Computed values

Formula & Space group & System & Method & Remark & Result \\
\hline
ordered Hf₀.₅Ti₀.₅Si₂ (010) surface & #38 & 5.4 Å thin film & DFT-PBE & - & density of states within about 0.2 eV of the Fermi level 0.765 states/eV per atom \\
fcc palladium (001) surface & - & 15.5 Å thin film & DFT-PBEsol & - & density of states within about 0.2 eV of the Fermi level 2.180 states/eV per atom \\
NbAlMo & P3m1 & (11-20) surface, 9.0 Å film & revPBE & - & density of states within about 0.2 eV of the Fermi level 0.865 states/eV per atom \\
FeNiB2 & Pmn21 & - & DFT (r2SCAN) & doubtful & density of states within about 0.2 eV of the Fermi level 0.301 states/eV per atom \\
ordered W₀.₅Mo₀.₅ (001) surface & #74 & 17.8 Å thin film & DFT-PBEsol & - & density of states within about 0.2 eV of the Fermi level 0.629 states/eV per atom \\
HfZrTiN₃ (010) surface & #44 & 4.5 Å thin film & DFT-PBE & - & density of states within about 0.2 eV of the Fermi level 0.507 states/eV per atom \\
phi-AgIn2 & I4/mcm & (101) surface, 10.8 Å film & revPBE & doubtful & density of states within about 0.2 eV of the Fermi level 0.387 states/eV per atom \\
3R-niobium disulfide & #160 & two-dimensional crystal, 1 layer thick & rev-vdW-DF2 & - & density of states within about 0.2 eV of the Fermi level 0.923 states/eV per atom \\
AlCu (11-20) surface & #166 & 6.9 Å thin film & DFT-PBEsol & doubtful & density of states within about 0.2 eV of the Fermi level 0.352 states/eV per atom \\
Ca2CuO3 & - & (001) film, about 12 Å thick, with Sr for the outermost Ca & DFT (r2SCAN) & doubtful & density of states within about 0.2 eV of the Fermi level 0.117 states/eV per atom \\
PdPtSi₂ & #31 & - & revPBE & - & density of states within about 0.2 eV of the Fermi level 0.273 states/eV per atom \\
TiNbN₂ & #141 & - & DFT-PBEsol & - & density of states within about 0.2 eV of the Fermi level 0.437 states/eV per atom \\
CuSnO₂ & #99 & - & DFT (LDA) & - & density of states within about 0.2 eV of the Fermi level 0.416 states/eV per atom; mean Fermi velocity 3.527 10⁵ m/s \\
ZrNb₃C₂N₂ (11-20) surface & #156 & 7.7 Å thin film & DFT (r2SCAN) & - & density of states within about 0.2 eV of the Fermi level 0.524 states/eV per atom \\
AgCu₂Sn (100) surface & #31 & 4.4 Å thin film & DFT-PBEsol & - & density of states within about 0.2 eV of the Fermi level 0.394 states/eV per atom \\
B2 HfRu (110) surface & #221 & 11.3 Å thin film & PW91+SOC & - & density of states within about 0.2 eV of the Fermi level 0.593 states/eV per atom \\
TiGeSi (110) surface & #43 & 8.5 Å thin film & DFT (r2SCAN) & - & density of states within about 0.2 eV of the Fermi level 0.466 states/eV per atom \\
Re₃Ni & - & (0001) surface slab, thickness of about 9 Å, with substitution of the outermost Ni by Pd & DFT-PBE & - & density of states within about 0.2 eV of the Fermi level 0.562 states/eV per atom \\
ordered Ba₀.₅Ca₀.₅Si₂ (110) surface & #20 & 6.5 Å thin film & WC & doubtful & density of states within about 0.2 eV of the Fermi level 0.387 states/eV per atom \\
Pd2BiSb & P-6m2 & (11-20) surface, 4.2 Å film & r²SCAN+rVV10 & - & density of states within about 0.2 eV of the Fermi level 0.549 states/eV per atom \\
HfNb₂Zr₃C₃N₃ (10-10) surface & #157 & 4.8 Å thin film & DFT (r2SCAN) & - & density of states within about 0.2 eV of the Fermi level 0.520 states/eV per atom \\
ordered W₀.₅Mo₀.₅Te₂ & #31 & two-dimensional crystal, 1 layer thick & DFT (LDA) & - & density of states within about 0.2 eV of the Fermi level 0.199 states/eV per atom \\
fluorite-type CoSi2 & Fm-3m & - & DFT-PBE & - & density of states within about 0.2 eV of the Fermi level 0.339 states/eV per atom; mean Fermi velocity 7.525 10⁵ m/s \\
ordered Sn₀.₅Ge₀.₅ & #164 & - & DFT-PBEsol & - & density of states within about 0.2 eV of the Fermi level 0.239 states/eV per atom; mean Fermi velocity 4.440 10⁵ m/s \\
VNbS₄ & #6 & two-dimensional crystal, 2-layer slab & DFT (LDA) & - & density of states within about 0.2 eV of the Fermi level 0.864 states/eV per atom; spin polarisation near the Fermi level -13.60 %; largest spin moment on one atom 0.470 μB \\
Ca2PdCd & - & (010) film, about 8 Å thick (on the ordered crystal's own axes), with Ba for the outermost Ca & rVV10 & doubtful & density of states within about 0.2 eV of the Fermi level 0.747 states/eV per atom \\
NiSi & - & (001) film, about 8 Å thick, with Co for the outermost Ni & DFT-PBEsol & - & density of states within about 0.2 eV of the Fermi level 0.439 states/eV per atom \\
diyttrium carbide & - & (11-20) surface slab, slab thickness of about 7 Å & r²SCAN+rVV10 & - & density of states within about 0.2 eV of the Fermi level 0.724 states/eV per atom \\
PtSTe & P3m1 & (11-20) surface, 7.7 Å film & DFT-PBE & - & density of states within about 0.2 eV of the Fermi level 0.660 states/eV per atom \\
zirconium ditelluride & #164 & two-dimensional crystal, 3-layer slab & PBE+rVV10L & - & density of states within about 0.2 eV of the Fermi level 0.330 states/eV per atom \\
Co₂HfSi₂ & #139 & - & DFT-PBE & - & density of states within about 0.2 eV of the Fermi level 0.533 states/eV per atom \\
ThBiSe (100) surface & #129 & 10.8 Å thin film & DFT-PBEsol & - & density of states within about 0.2 eV of the Fermi level 0.538 states/eV per atom \\